[GGA-PBE] Mg2HgSeTe2 (space group I-4m2, tetragonal), +2.4% biaxial strain parallel to (001): lowest optical phonon at the zone centre (negative if imaginary) = 21.19 cm⁻¹
[r²SCAN] Pt2Ni2SiGe3 (space group Pm, monoclinic): volume = 15 Å³/atom
[PBE+U] CuCo2BiO4 (space group C2/m, monoclinic), at a pressure of 20 GPa (remark: doubtful): density of states within about 0.2 eV of the Fermi level = 0.220 states/eV per atom
[PET-OMAD-S (machine-learned potential)] Al3Nb3N8 (space group P-6), at 15 GPa: volume = 13 Å³/atom
[SevenNet-l3i5 (machine-learned potential)] TiIrNi2Si4 (space group Pm, monoclinic): shear modulus (Hill average) = 50.20 GPa, Young's modulus (Hill average) = 135.8 GPa, Poisson's ratio (Hill average) = 0.352, longitudinal speed of sound in a polycrystal = 5.399 km/s, transverse speed of sound in a polycrystal = 2.580 km/s, elastic Debye temperature = 368.1 K
[SevenNet-0 (machine-learned potential)] IrPt3Ni4Si8 (space group Pm, monoclinic), +1.6% axial strain in the [100] direction: volume = 14 Å³/atom
[GGA-PBEsol] ordered Zr0.75Ti0.25O2 (space group R-3m, rhombohedral): lattice constant a = 3.554 Å, lattice constant c = 34.28 Å, density = 5.970 g/cm³, mean distance to the nearest neighbour = 2.127 Å
[rSCAN] C40 VSi2 (space group P6422, hexagonal): formation energy = -0.4 eV/atom; vs measured: formation enthalpy -125.52 kJ/mol (298 K)
[GGA-PBEsol] Hf2ZrTiO8 (space group C222, orthorhombic): longest distance from Zr to its first shell of neighbours = 2.097 Å
[GGA-PBEsol] Mg2GeSiP4 (space group I-4, tetragonal), at a pressure of 10 GPa: calculated band gap = 0.3 eV
[GGA-PBE] SrTiO3 (space group P4mm, tetragonal): calculated band gap = 1.8 eV; vs measured: SrTiO3 (Pm-3m): band gap 3.2 eV (298 K)
[PET-OMAD-S (machine-learned potential)] CuSnO2, atomically thin sheet, uniaxial strain εyy = +1.6%, y in-plane and ⊥ shortest lattice vector: energy relative to the unstrained cell = 1.494 meV/atom, uniaxial stress, positive in tension = 0.813 N/m